Computed values

## Ir3Pt (space group I4/mmm), V_Ir^{×} defect (site 2 of 2), periodic cell with 32 atoms
optB86b-vdW results
electronic DOS in a window of about ±0.4 eV centered on the Fermi energy: 1.152 states/eV per atom